Calculated properties

At the rev-vdW-DF2 level, adsorbed CH₃CH(CH₃)NCHCHNC(CH₂)CH₃ on Al/Ni-terminated NiAl(110) shows a minimum bond length from adsorbed-species carbon to surface nickel of 2.07 Å, a minimum bond length from adsorbed-species carbon to surface aluminum of 2.42 Å, a minimum bond length from adsorbed-species nitrogen to surface aluminum of 1.92 Å, a minimum bond length from adsorbed-species nitrogen to surface nickel of 2.09 Å, a longest C-C bond length in the adsorbate of 1.53 Å and a longest carbon-nitrogen bond length in the adsorbate of 1.50 Å.

According to HSE06, an O monovacancy close to the am-Al₂O₃/beta-Ga₂O₃(2̄01) heterointerface (0.8 Å into the β-Ga2O3 from interface 2, at a site bonded to 3 Ga) (remark: one site in one model; shallow levels aren't counted; includes a wider rearrangement of the stack) has a stable charge with the Fermi level at the VBM of β-Ga2O3 of 2 e and a stable charge with the Fermi level at the CBM of β-Ga2O3 of 0.00 e.

At the transition-state theory on ωB97M-V//r²SCAN+rVV10 level, MoF6 adsorbed on amorphous Si₂N₂O surface terminated with 1.7 NH₂, 3.4 OH and 3.4 NH groups per nm² (1.18 nm² surface unit cell, gas-phase pressure of 10 Pa) (remark: not checked against measurements; includes a surface proton's move; one patch of a glass that a learned potential made; the slab has a lower form) shows a log10 θ_mol,eq (fractional, non-reactive) at 250 °C of -4.2.

According to harmonic transition-state theory on optB88-vdW//rev-vdW-DF2, the reaction CH3OH* → CH2OH* + H* on Ir(111) precovered with 3.9 F per nm² (1.03 nm² cell) (remark: the same calculation in rev-vdW-DF2 missed its lab check on clean surfaces' barriers; any barrier to entering the layer is left out) has a log10 of the reactive sticking coefficient at 300 °C, neglecting site blocking by the layer of 0.0.